Relaxed structures from a DFT study of these cases:
- an O dangling bond (backed by one Si) with added H near the interface of amorphous SiO2 on monolayer MoS2
- an O dangling bond (backed by one Si) near the interface of amorphous SiO2 on monolayer MoS2

They can include metastable forms and reference structures, such as a clean host or a free molecule. Learned potentials proposed many of the starting structures, and made any amorphous part.

A periodic cell (H7Mo16O86S32Si41, charge -1), relaxed in r2SCAN+rVV10:
182
Lattice="12.6898 0 0 0 10.9897 0 0 0 22.2049" pbc="T T T"
S 0.833 0.002 1.613
S 4.001 0.006 1.611
S 7.175 0.003 1.607
S 8.769 2.746 1.601
S 2.418 2.757 1.607
S 5.593 2.751 1.605
S 11.939 2.752 1.601
S 0.835 5.508 1.609
S 4.003 5.499 1.609
S 7.181 5.492 1.602
S 10.357 5.501 1.603
S 2.422 8.249 1.639
S 5.591 8.249 1.607
S 11.93 8.24 1.616
S 8.772 8.253 1.605
S 10.351 10.985 1.604
Mo 0.835 1.838 3.162
Mo 4.006 1.84 3.161
Mo 7.182 1.836 3.161
Mo 10.353 1.831 3.158
Mo 2.418 4.586 3.167
Mo 5.592 4.582 3.16
Mo 8.774 4.579 3.155
Mo 11.936 4.588 3.158
Mo 0.825 7.33 3.178
Mo 4.012 7.325 3.169
Mo 7.188 7.329 3.15
Mo 10.349 7.328 3.169
Mo 2.42 10.088 3.178
Mo 5.59 10.083 3.166
Mo 8.761 10.073 3.163
Mo 11.935 10.071 3.166
S 0.825 0.01 4.73
S 4.008 0.018 4.725
S 7.179 0.008 4.722
S 8.773 2.749 4.719
S 2.419 2.752 4.722
S 5.595 2.753 4.72
S 11.938 2.761 4.698
S 0.826 5.496 4.731
S 4.009 5.495 4.724
S 7.187 5.497 4.711
S 10.349 5.496 4.72
S 2.421 8.247 4.73
S 5.609 8.238 4.705
S 8.759 8.24 4.722
S 11.926 8.245 4.737
S 10.342 10.983 4.709
H 4.846 8.533 7.088
O 10.935 1.49 7.217
H 10.895 0.587 7.547
O 4.61 9.382 7.473
O 10.93 4.074 7.655
O 10.894 6.78 7.673
H 10.26 7.972 7.689
O 9.711 8.923 7.701
O 0.563 2.755 7.872
O 7.213 9.836 7.981
Si 11.61 2.689 8.071
O 5.23 0.644 8.541
Si 10.787 5.48 8.522
Si 5.689 10.08 8.459
Si 8.463 9.015 8.67
O 3.067 2.18 8.776
Si 1.517 2.411 9.147
O 7.9 7.566 9.161
O 9.32 5.306 9.281
Si 4.523 1.803 9.404
O 5.496 3.083 9.393
O 6.595 5.37 9.457
O 11.396 2.372 9.675
O 11.982 5.288 9.66
O 0.921 1.01 9.775
Si 8.012 6.097 9.785
O 5.603 9.467 9.956
O 8.794 9.809 10.056
Si 5.514 4.463 10.225
O 4.014 5.058 10.205
O 1.313 3.588 10.259
O 1.671 6.17 10.386
O 11.216 10.832 10.393
Si 12.138 1.169 10.463
Si 0.557 4.998 10.58
O 3.867 7.588 10.582
O 4.365 1.445 10.979
Si 3.169 6.198 10.964
Si 9.708 10.702 10.987
O 9.083 1.22 11.096
Si 4.579 8.927 11.056
O 3.422 10.033 11.332
O 8.042 6.045 11.422
O 5.826 4.317 11.82
O 12.442 1.532 12.019
O 10.515 5.988 11.969
Si 3.732 0.452 12.073
O 9.124 3.647 12.176
O 0.183 5.064 12.188
Si 8.592 2.128 12.34
Si 9.111 5.274 12.336
O 6.966 2.108 12.396
O 5.446 8.698 12.415
O 0.702 10.104 12.487
O 9.741 10.089 12.504
O 2.377 1.125 12.635
O 3.154 6.004 12.591
O 12.463 7.649 12.723
Si 11.859 6.151 12.839
Si 0.84 0.691 12.866
Si 6.043 3.276 13.02
O 4.797 0.094 13.254
Si 0.657 8.791 13.422
Si 5.783 9.824 13.534
O 7.315 10.301 13.514
O 2.175 8.235 13.643
O 9.063 1.322 13.692
O 4.647 2.759 13.671
Si 8.87 10.687 13.743
O 8.866 5.57 13.905
Si 2.772 6.759 13.966
O 6.851 3.912 14.287
O 0.486 0.893 14.425
O 11.418 5.974 14.402
O 1.604 6.001 14.83
O 4.12 6.876 14.877
O 0.049 9.292 14.859
Si 9.919 6.025 15.032
O 5.498 9.169 14.979
O 9.381 10.077 15.137
Si 4.057 2.832 15.179
O 2.808 3.822 15.182
O 9.352 7.465 15.507
Si 0.278 10.742 15.551
O 3.565 1.385 15.702
Si 4.793 7.993 15.828
Si 6.758 3.682 15.886
Si 1.797 4.822 15.927
O 5.186 3.419 16.199
Si 9.269 8.9 16.231
O 9.934 4.998 16.285
O 7.6 2.363 16.351
O 0.499 3.95 16.414
O 1.621 10.701 16.448
O 11.751 0.241 16.453
O 7.364 4.922 16.749
O 3.639 8.682 16.734
Si 2.668 0.841 16.931
O 5.918 7.412 16.867
O 7.878 9.131 17.066
O 10.546 8.931 17.209
O 2.435 5.452 17.285
Si 8.839 4.919 17.474
O 9.595 1.125 17.551
O 1.88 2.06 17.641
Si 11.154 0.848 17.814
Si 8.347 2.107 17.779
Si 0.603 3.061 17.793
Si 6.676 8.418 17.915
O 3.638 0.099 17.987
Si 3.854 9.487 18.127
O 11.964 2.218 18.153
O 8.931 3.535 18.306
O 9.144 6.156 18.442
O 5.455 9.354 18.499
H 6.755 0.799 18.704
O 12.681 8.541 18.717
Si 11.158 9.103 18.693
O 7.319 1.553 18.896
Si 2.112 5.262 18.88
O 0.968 4.095 18.986
O 11.254 10.711 18.987
O 2.732 8.919 19.141
O 7.399 7.825 19.235
H 3.952 4.107 19.427
O 1.557 6.616 19.525
Si 8.877 7.239 19.617
Si 1.327 8.211 19.596
O 3.457 4.885 19.694
O 10.101 8.319 19.656
O 8.851 6.582 21.083
O 0.946 8.718 21.075
H 8.066 6.133 21.408
H 1.589 8.617 21.789

A periodic cell (H7Mo16O86S32Si41, charge -1), relaxed in r2SCAN+rVV10:
182
Lattice="12.6898 0 0 0 10.9897 0 0 0 22.2049" pbc="T T T"
S 0.809 0.009 1.613
S 3.977 0.012 1.611
S 7.151 0.01 1.607
S 10.327 0.002 1.603
S 2.395 2.764 1.606
S 5.569 2.757 1.604
S 8.744 2.751 1.6
S 11.915 2.758 1.599
S 0.811 5.515 1.607
S 3.979 5.506 1.608
S 7.156 5.5 1.6
S 10.332 5.509 1.602
S 11.906 8.249 1.615
S 2.399 8.256 1.639
S 5.567 8.257 1.606
S 8.748 8.261 1.604
Mo 7.165 7.337 3.149
Mo 0.811 1.844 3.161
Mo 3.983 1.847 3.161
Mo 7.158 1.843 3.16
Mo 10.328 1.837 3.157
Mo 2.394 4.593 3.166
Mo 5.568 4.588 3.159
Mo 8.748 4.585 3.153
Mo 11.913 4.595 3.155
Mo 0.801 7.337 3.176
Mo 3.988 7.332 3.168
Mo 10.323 7.337 3.168
Mo 2.396 10.095 3.178
Mo 5.567 10.09 3.167
Mo 8.737 10.079 3.163
Mo 11.911 10.079 3.166
S 0.801 0.018 4.73
S 3.984 0.024 4.725
S 7.154 0.015 4.722
S 10.317 0 4.71
S 2.395 2.76 4.721
S 5.572 2.76 4.719
S 8.748 2.756 4.718
S 11.914 2.768 4.696
S 0.802 5.503 4.728
S 3.985 5.502 4.723
S 7.163 5.504 4.71
S 10.323 5.502 4.715
S 5.585 8.245 4.705
S 8.735 8.248 4.725
S 2.397 8.254 4.729
S 11.903 8.253 4.734
H 4.831 8.528 7.105
O 10.953 1.479 7.21
O 4.599 9.38 7.486
H 10.84 0.585 7.551
O 10.946 4.068 7.67
O 10.994 6.736 7.663
H 10.456 7.654 7.692
O 9.733 8.881 7.685
O 0.573 2.752 7.876
O 7.21 9.831 7.96
Si 11.623 2.67 8.072
O 5.238 0.643 8.538
Si 5.699 10.076 8.455
Si 10.809 5.447 8.555
Si 8.495 9.018 8.624
O 3.076 2.178 8.778
Si 1.527 2.402 9.151
O 7.878 7.588 9.166
O 9.334 5.358 9.267
Si 4.534 1.798 9.403
O 5.505 3.08 9.395
O 6.615 5.361 9.459
O 11.402 2.363 9.675
O 11.998 5.284 9.681
O 0.926 1.002 9.774
Si 8.009 6.129 9.787
O 5.61 9.476 9.958
O 8.787 9.821 10.029
Si 5.529 4.459 10.227
O 4.03 5.059 10.207
O 1.321 3.577 10.267
O 1.685 6.16 10.393
O 11.22 10.823 10.393
Si 12.142 1.156 10.463
Si 0.579 4.987 10.6
O 3.875 7.589 10.581
O 4.373 1.444 10.979
Si 3.186 6.197 10.968
Si 9.702 10.695 10.968
O 9.093 1.223 11.088
Si 4.588 8.93 11.054
O 3.426 10.031 11.334
O 8.058 6.052 11.422
O 5.842 4.316 11.822
O 12.448 1.526 12.018
O 10.529 5.975 11.972
Si 3.737 0.451 12.072
O 9.127 3.646 12.169
O 0.196 5.057 12.202
Si 8.6 2.123 12.334
Si 9.119 5.272 12.338
O 6.974 2.103 12.395
O 5.45 8.697 12.417
O 0.71 10.1 12.487
O 9.733 10.082 12.488
O 2.383 1.126 12.632
O 3.168 6.002 12.594
O 12.474 7.643 12.725
Si 11.869 6.146 12.849
Si 0.847 0.687 12.865
Si 6.053 3.272 13.021
O 4.8 0.094 13.255
Si 0.666 8.787 13.423
Si 5.787 9.824 13.535
O 7.317 10.303 13.52
O 2.185 8.232 13.645
O 9.074 1.317 13.684
O 4.655 2.758 13.67
Si 8.876 10.682 13.733
O 8.874 5.566 13.906
Si 2.781 6.757 13.968
O 6.862 3.905 14.29
O 0.493 0.89 14.424
O 11.423 5.973 14.41
O 1.611 5.999 14.829
O 4.128 6.872 14.882
O 0.057 9.289 14.859
Si 9.923 6.022 15.037
O 5.499 9.17 14.98
O 9.395 10.071 15.125
Si 4.063 2.829 15.178
O 2.817 3.822 15.182
O 9.354 7.461 15.511
Si 0.284 10.739 15.551
O 3.568 1.383 15.699
Si 4.799 7.992 15.831
Si 6.766 3.674 15.888
Si 1.804 4.819 15.926
O 5.193 3.412 16.2
Si 9.275 8.901 16.227
O 9.939 4.994 16.289
O 7.607 2.356 16.354
O 0.506 3.948 16.412
O 1.627 10.699 16.449
O 11.757 0.24 16.45
O 3.644 8.678 16.739
O 7.37 4.915 16.752
Si 2.674 0.839 16.93
O 5.928 7.414 16.866
O 7.884 9.139 17.059
O 10.552 8.931 17.205
O 2.441 5.451 17.285
Si 8.844 4.913 17.478
O 9.602 1.118 17.555
O 1.887 2.059 17.64
Si 11.162 0.845 17.814
Si 8.353 2.1 17.782
Si 0.609 3.059 17.792
Si 6.686 8.423 17.912
O 3.646 0.099 17.985
Si 3.862 9.487 18.128
O 11.971 2.215 18.151
O 8.937 3.527 18.308
O 9.148 6.148 18.448
O 5.464 9.356 18.498
H 6.76 0.793 18.705
O 0.002 8.534 18.704
Si 11.17 9.099 18.688
O 7.325 1.545 18.898
Si 2.119 5.259 18.879
O 0.973 4.095 18.984
O 11.268 10.706 18.985
O 2.74 8.921 19.145
O 7.413 7.832 19.231
H 3.949 4.091 19.433
O 1.57 6.615 19.526
Si 8.887 7.239 19.617
Si 1.334 8.21 19.592
O 3.464 4.878 19.692
O 10.115 8.313 19.652
O 8.854 6.589 21.086
O 0.94 8.718 21.067
H 8.065 6.144 21.409
H 1.576 8.618 21.788

A periodic cell (H7Mo16O86S32Si41, charge +4, net moment 1 μB), relaxed in r2SCAN+rVV10:
182
Lattice="12.6898 0 0 0 10.9897 0 0 0 22.2049" pbc="T T T"
S 2.472 2.716 1.608
S 5.642 2.717 1.612
S 8.81 2.706 1.607
S 11.992 2.715 1.591
S 0.892 5.467 1.603
S 4.056 5.466 1.619
S 7.223 5.455 1.615
S 10.397 5.463 1.599
S 2.478 8.206 1.628
S 5.638 8.214 1.608
S 8.812 8.205 1.602
S 11.988 8.205 1.604
S 10.397 10.948 1.596
S 0.889 10.952 1.611
S 4.054 10.958 1.611
S 7.221 10.956 1.61
Mo 11.985 4.555 3.146
Mo 0.877 1.798 3.156
Mo 4.06 1.805 3.163
Mo 7.221 1.795 3.164
Mo 10.412 1.795 3.15
Mo 2.468 4.54 3.164
Mo 5.638 4.546 3.169
Mo 8.818 4.536 3.158
Mo 0.875 7.293 3.161
Mo 4.069 7.299 3.175
Mo 7.224 7.291 3.153
Mo 10.402 7.294 3.156
Mo 2.474 10.038 3.17
Mo 5.636 10.047 3.168
Mo 8.809 10.025 3.154
Mo 11.982 10.037 3.155
S 2.465 2.713 4.715
S 5.643 2.714 4.722
S 8.824 2.706 4.71
S 11.988 2.724 4.68
S 0.878 5.46 4.712
S 4.054 5.459 4.723
S 7.235 5.46 4.712
S 10.401 5.459 4.702
S 2.467 8.21 4.722
S 5.654 8.212 4.715
S 8.811 8.201 4.705
S 11.982 8.207 4.714
S 0.877 10.96 4.712
S 4.054 10.967 4.716
S 7.231 10.955 4.714
S 10.393 10.95 4.685
O 11.113 1.372 7.083
O 4.526 9.454 7.369
H 10.751 0.595 7.528
O 9.537 9.299 7.544
O 10.966 3.973 7.591
H 4.166 8.599 7.625
O 11.075 6.613 7.679
O 0.621 2.728 7.846
O 7.112 9.836 7.936
Si 11.681 2.585 8.016
H 11.684 7.264 8.038
Si 5.58 10.087 8.449
O 5.255 0.667 8.594
Si 10.837 5.272 8.583
Si 8.34 9.089 8.693
O 3.086 2.147 8.783
O 8.068 7.541 9.006
Si 1.535 2.335 9.156
O 9.326 5.262 9.158
Si 4.545 1.848 9.446
O 5.499 3.14 9.364
O 6.615 5.425 9.422
O 11.372 2.255 9.579
O 0.899 0.919 9.699
O 11.994 5.146 9.698
Si 8.053 6.094 9.731
O 5.516 9.312 9.851
O 8.738 9.806 10.067
Si 5.538 4.513 10.218
O 4.055 5.135 10.214
O 1.297 3.469 10.3
Si 12.128 1.074 10.419
O 1.65 6.064 10.387
O 11.166 10.761 10.356
O 3.689 7.652 10.63
Si 0.579 4.88 10.657
O 4.4 1.547 11.028
Si 3.135 6.197 11.006
Si 9.676 10.701 11.01
O 9.069 1.226 11.088
Si 4.506 8.947 11.06
O 8.138 6.079 11.348
O 3.446 10.149 11.262
O 5.893 4.343 11.8
O 12.422 1.484 11.954
O 10.573 5.968 11.954
Si 3.733 0.524 12.093
O 9.128 3.663 12.147
O 0.184 4.994 12.24
Si 8.593 2.147 12.335
Si 9.152 5.29 12.326
O 6.964 2.139 12.422
O 5.418 8.747 12.382
O 0.731 10.093 12.464
O 9.705 10.089 12.512
O 2.353 1.171 12.619
O 3.13 5.973 12.616
O 12.535 7.615 12.703
Si 0.825 0.683 12.847
Si 11.898 6.142 12.874
Si 6.039 3.325 13.039
O 4.774 0.127 13.276
Si 0.696 8.785 13.415
Si 5.75 9.839 13.544
O 7.285 10.317 13.515
O 2.22 8.246 13.634
O 9.039 1.329 13.687
O 4.634 2.832 13.679
Si 8.837 10.685 13.762
O 8.879 5.606 13.88
Si 2.775 6.76 13.99
O 6.869 3.945 14.299
O 0.432 0.895 14.392
O 11.416 6.002 14.418
O 0.062 9.286 14.838
O 1.583 6.035 14.851
O 4.127 6.849 14.892
Si 9.916 6.049 15.041
O 5.472 9.158 14.97
Si 4.052 2.885 15.199
O 2.813 3.882 15.248
O 9.364 10.089 15.15
O 9.329 7.477 15.52
Si 0.277 10.739 15.529
O 3.576 1.433 15.717
Si 4.786 7.979 15.838
Si 6.768 3.716 15.903
Si 1.775 4.877 15.97
O 5.197 3.46 16.212
Si 9.24 8.913 16.249
O 9.929 5.014 16.284
O 7.587 2.374 16.359
O 0.493 3.977 16.446
O 1.64 10.729 16.395
O 11.765 0.209 16.471
O 3.627 8.668 16.741
O 7.376 4.941 16.776
Si 2.667 0.862 16.929
O 5.917 7.415 16.877
O 7.856 9.155 17.081
O 10.518 8.924 17.234
O 2.38 5.534 17.336
O 9.6 1.121 17.532
Si 8.856 4.925 17.49
O 1.87 2.067 17.654
Si 11.162 0.853 17.81
Si 8.36 2.111 17.776
Si 0.598 3.071 17.813
Si 6.661 8.426 17.928
O 3.62 0.097 17.986
Si 3.84 9.483 18.123
O 11.96 2.22 18.166
O 8.945 3.532 18.312
O 9.17 6.141 18.487
O 5.433 9.345 18.525
H 6.748 0.812 18.669
Si 11.135 9.111 18.709
O 12.665 8.562 18.767
O 7.337 1.54 18.895
Si 2.074 5.293 18.921
O 0.953 4.103 19.021
O 11.238 10.722 19.005
O 2.701 8.927 19.143
O 7.404 7.83 19.243
H 4.075 4.369 19.257
O 1.497 6.615 19.646
Si 8.88 7.253 19.621
Si 1.32 8.214 19.625
O 3.431 4.908 19.723
O 10.091 8.344 19.709
O 8.818 6.584 21.11
H 8.242 5.815 21.155
O 1.05 8.695 21.172
H 0.972 9.65 21.263

A periodic cell (H7Mo16O86S32Si41, net moment 1 μB), relaxed in r2SCAN+rVV10:
182
Lattice="12.6898 0 0 0 10.9897 0 0 0 22.2049" pbc="T T T"
S 0.846 0.065 1.689
S 4.01 0.071 1.697
S 7.176 0.066 1.692
S 10.357 0.055 1.678
S 2.43 2.824 1.686
S 5.597 2.818 1.692
S 8.77 2.808 1.68
S 11.949 2.815 1.674
S 0.846 5.572 1.686
S 4.013 5.568 1.697
S 7.182 5.56 1.692
S 10.358 5.566 1.682
S 2.435 8.316 1.721
S 5.598 8.315 1.698
S 8.772 8.311 1.685
S 11.94 8.305 1.693
Mo 0.845 1.902 3.235
Mo 4.012 1.905 3.245
Mo 7.185 1.9 3.241
Mo 10.361 1.892 3.229
Mo 5.597 4.646 3.248
Mo 8.778 4.637 3.234
Mo 2.424 4.652 3.248
Mo 11.943 4.651 3.229
Mo 7.192 7.396 3.244
Mo 10.353 7.395 3.25
Mo 8.768 10.133 3.242
Mo 11.945 10.138 3.24
Mo 0.835 7.396 3.253
Mo 4.02 7.394 3.257
Mo 5.594 10.148 3.255
Mo 2.427 10.153 3.259
S 0.833 0.079 4.805
S 4.011 0.085 4.81
S 7.185 0.076 4.799
S 10.352 0.058 4.772
S 2.423 2.818 4.801
S 5.6 2.815 4.803
S 8.782 2.806 4.793
S 11.947 2.822 4.761
S 0.831 5.56 4.804
S 4.013 5.559 4.809
S 7.194 5.554 4.794
S 10.356 5.551 4.785
S 2.425 8.314 4.809
S 5.61 8.309 4.798
S 8.774 8.312 4.793
S 11.941 8.313 4.804
O 10.999 1.462 7.205
H 4.421 8.382 7.531
O 9.588 8.82 7.486
O 4.445 9.342 7.542
H 10.815 0.61 7.614
H 10.499 7.526 7.614
O 10.961 4.06 7.651
O 11.094 6.712 7.662
O 0.594 2.764 7.86
O 7.094 9.742 7.864
Si 11.65 2.67 8.068
Si 5.614 10.036 8.438
O 5.225 0.619 8.473
Si 8.399 8.983 8.525
Si 10.846 5.422 8.561
O 3.087 2.167 8.736
Si 1.545 2.389 9.134
O 9.358 5.382 9.224
O 7.871 7.572 9.164
Si 4.54 1.776 9.363
O 5.523 3.049 9.354
O 6.644 5.324 9.433
O 0.932 0.986 9.735
O 11.417 2.36 9.662
O 12.027 5.252 9.674
Si 8.021 6.107 9.782
O 8.833 9.862 9.826
O 5.615 9.462 9.949
Si 5.55 4.423 10.198
O 4.057 5.036 10.167
O 1.345 3.549 10.262
O 11.223 10.816 10.333
Si 12.155 1.14 10.439
O 1.71 6.132 10.367
O 3.896 7.564 10.527
Si 0.61 4.96 10.601
O 4.381 1.406 10.931
Si 3.214 6.171 10.938
Si 9.69 10.686 10.872
O 9.072 1.203 11.011
Si 4.586 8.904 11.044
O 3.421 10.002 11.304
O 8.086 6.02 11.407
O 5.862 4.279 11.789
Si 3.739 0.426 12.037
O 12.452 1.495 11.993
O 10.553 5.925 11.959
O 9.138 3.606 12.131
O 0.227 5.034 12.196
Si 8.607 2.084 12.288
Si 9.142 5.229 12.329
O 6.984 2.068 12.376
O 5.443 8.665 12.403
O 9.665 10.013 12.361
O 0.713 10.072 12.456
O 2.385 1.107 12.584
O 3.204 5.983 12.559
O 12.477 7.614 12.708
Si 0.856 0.658 12.84
Si 11.887 6.114 12.846
Si 6.067 3.242 12.999
O 4.803 0.073 13.215
Si 0.678 8.759 13.396
Si 5.777 9.8 13.52
O 7.31 10.265 13.502
O 9.109 1.249 13.608
O 4.666 2.73 13.639
O 2.199 8.205 13.599
Si 8.88 10.618 13.659
O 8.901 5.512 13.897
Si 2.797 6.733 13.934
O 6.871 3.887 14.261
O 0.513 0.862 14.397
O 11.442 5.934 14.403
O 1.619 5.971 14.779
O 0.078 9.261 14.834
O 4.135 6.848 14.857
Si 9.942 5.973 15.035
O 5.469 9.164 14.964
O 9.442 9.994 15.028
Si 4.072 2.807 15.148
O 2.82 3.793 15.135
O 9.368 7.408 15.507
Si 0.305 10.711 15.526
O 3.585 1.36 15.673
Si 4.797 7.967 15.813
Si 6.771 3.657 15.862
Si 1.809 4.792 15.879
O 5.196 3.405 16.168
Si 9.301 8.87 16.178
O 7.603 2.329 16.316
O 9.956 4.951 16.291
O 11.777 0.213 16.422
O 0.512 3.924 16.37
O 1.649 10.669 16.419
O 7.384 4.889 16.733
O 3.644 8.633 16.738
O 5.948 7.399 16.827
Si 2.688 0.817 16.903
O 7.903 9.134 16.994
O 2.452 5.429 17.233
O 10.569 8.913 17.17
O 9.611 1.091 17.493
Si 8.851 4.868 17.473
O 1.891 2.034 17.605
Si 8.351 2.054 17.74
Si 11.169 0.828 17.774
Si 0.616 3.039 17.753
Si 6.711 8.418 17.858
O 3.658 0.077 17.96
O 11.974 2.2 18.115
Si 3.878 9.466 18.11
O 8.923 3.476 18.294
O 9.159 6.085 18.469
O 5.488 9.345 18.456
H 6.736 0.745 18.62
O 0.022 8.537 18.699
Si 11.184 9.088 18.654
O 7.329 1.466 18.846
Si 2.131 5.242 18.826
O 0.984 4.079 18.941
O 11.266 10.695 18.954
O 2.766 8.911 19.148
O 7.445 7.828 19.173
H 4.021 4.145 19.289
O 1.581 6.596 19.479
O 3.482 4.86 19.634
Si 8.905 7.226 19.587
Si 1.356 8.19 19.57
O 10.139 8.29 19.62
O 8.838 6.635 21.089
O 0.979 8.659 21.071
H 8.078 6.101 21.334
H 1.666 8.614 21.745

A periodic cell (H7Mo16O86S32Si41, charge -1), relaxed in HSE06+D3(BJ):
182
Lattice="12.6898 0 0 0 10.9897 0 0 0 22.2049" pbc="T T T"
S 0.819 0.028 1.631
S 3.988 0.031 1.63
S 7.162 0.028 1.626
S 10.337 0.02 1.622
S 2.405 2.781 1.626
S 5.58 2.775 1.626
S 8.754 2.769 1.62
S 11.925 2.776 1.619
S 0.821 5.53 1.626
S 3.99 5.522 1.628
S 7.167 5.517 1.621
S 10.342 5.526 1.621
S 5.578 8.274 1.626
S 8.758 8.278 1.623
S 11.915 8.266 1.632
S 2.408 8.274 1.655
Mo 7.177 7.354 3.15
Mo 0.821 1.862 3.161
Mo 3.993 1.864 3.161
Mo 7.168 1.86 3.161
Mo 10.338 1.855 3.157
Mo 2.404 4.61 3.165
Mo 5.578 4.606 3.16
Mo 8.759 4.602 3.154
Mo 11.924 4.613 3.155
Mo 3.997 7.349 3.165
Mo 0.811 7.354 3.172
Mo 10.334 7.355 3.166
Mo 2.406 10.112 3.174
Mo 5.577 10.108 3.165
Mo 8.748 10.096 3.161
Mo 11.921 10.097 3.163
S 0.812 0.034 4.707
S 3.993 0.043 4.702
S 7.166 0.031 4.701
S 10.329 0.017 4.687
S 2.405 2.777 4.701
S 5.582 2.777 4.7
S 8.759 2.773 4.698
S 11.924 2.786 4.676
S 0.812 5.521 4.706
S 3.994 5.519 4.703
S 7.175 5.522 4.691
S 10.334 5.52 4.694
S 2.405 8.271 4.705
S 5.594 8.261 4.681
S 8.746 8.266 4.701
S 11.914 8.271 4.71
H 4.872 8.63 6.944
O 10.934 1.498 7.185
O 4.582 9.399 7.438
H 10.815 0.606 7.519
O 10.938 4.073 7.675
O 11.007 6.737 7.666
H 10.449 7.628 7.69
O 9.684 8.841 7.679
O 0.558 2.746 7.863
O 7.176 9.812 7.949
Si 11.61 2.671 8.059
Si 5.666 10.078 8.428
O 5.223 0.648 8.533
Si 10.806 5.451 8.555
Si 8.46 9.006 8.622
O 3.056 2.173 8.777
Si 1.506 2.394 9.138
O 7.849 7.592 9.21
O 9.329 5.38 9.255
Si 4.512 1.794 9.402
O 5.481 3.075 9.408
O 6.621 5.336 9.474
O 0.905 0.992 9.75
O 11.389 2.345 9.654
O 11.989 5.286 9.681
Si 8.002 6.125 9.8
O 5.551 9.466 9.918
O 8.762 9.85 9.999
Si 5.525 4.451 10.242
O 4.038 5.067 10.221
O 1.294 3.566 10.253
Si 12.128 1.144 10.448
O 1.684 6.139 10.388
O 11.196 10.822 10.394
Si 0.569 4.979 10.594
O 3.851 7.585 10.614
O 4.346 1.427 10.971
Si 3.175 6.188 10.979
Si 4.571 8.93 11.048
Si 9.674 10.7 10.957
O 9.076 1.228 11.094
O 3.411 10.021 11.348
O 8.06 6.027 11.43
O 5.829 4.303 11.836
O 12.447 1.509 11.998
O 10.524 5.97 11.977
Si 3.722 0.442 12.072
O 9.143 3.638 12.193
O 0.188 5.057 12.193
Si 8.606 2.122 12.349
O 6.985 2.119 12.431
Si 9.123 5.262 12.35
O 5.473 8.722 12.386
O 0.708 10.085 12.493
O 9.69 10.068 12.466
O 2.37 1.111 12.638
O 3.141 5.983 12.6
O 12.456 7.64 12.732
Si 11.863 6.141 12.846
Si 0.835 0.674 12.857
Si 6.058 3.282 13.047
O 4.789 0.095 13.248
Si 0.655 8.776 13.428
Si 5.779 9.831 13.524
O 7.303 10.316 13.545
O 9.087 1.302 13.684
O 4.671 2.761 13.706
O 2.16 8.201 13.656
Si 8.867 10.672 13.727
O 8.883 5.564 13.915
Si 2.767 6.734 13.975
O 6.859 3.931 14.309
O 0.46 0.884 14.407
O 11.428 5.959 14.405
O 1.619 5.968 14.853
O 4.121 6.861 14.869
O 0.056 9.287 14.86
Si 9.935 6.017 15.04
O 5.472 9.159 14.953
O 9.398 10.052 15.108
Si 4.09 2.831 15.214
O 2.833 3.805 15.222
O 9.376 7.455 15.513
Si 0.294 10.737 15.54
O 3.618 1.386 15.746
Si 4.793 7.981 15.81
Si 6.781 3.689 15.904
Si 1.814 4.8 15.954
O 5.215 3.428 16.227
Si 9.278 8.895 16.219
O 9.953 5.001 16.298
O 7.62 2.367 16.354
O 0.524 3.923 16.441
O 1.658 10.701 16.396
O 11.793 0.227 16.474
O 3.645 8.655 16.73
O 7.393 4.918 16.774
O 5.93 7.405 16.833
Si 2.691 0.82 16.937
O 7.879 9.124 17.036
O 10.539 8.935 17.214
O 2.44 5.437 17.312
O 9.623 1.122 17.529
Si 8.868 4.906 17.491
O 1.89 2.019 17.658
Si 11.173 0.836 17.82
Si 8.376 2.097 17.771
Si 0.627 3.031 17.815
Si 6.685 8.403 17.885
O 3.632 0.056 18
Si 3.857 9.447 18.124
O 11.984 2.198 18.173
O 8.963 3.515 18.305
O 9.175 6.119 18.482
O 5.459 9.319 18.486
H 6.788 0.788 18.692
O 12.678 8.539 18.729
Si 11.156 9.097 18.695
O 7.358 1.531 18.889
Si 2.112 5.25 18.901
O 0.999 4.059 19.009
O 11.249 10.701 18.994
O 2.736 8.868 19.131
O 7.416 7.805 19.195
H 3.973 4.145 19.468
O 1.519 6.593 19.531
Si 8.883 7.23 19.62
Si 1.322 8.191 19.599
O 3.46 4.91 19.724
O 10.103 8.309 19.655
O 8.824 6.612 21.099
O 0.971 8.707 21.079
H 8.038 6.168 21.418
H 1.611 8.589 21.788
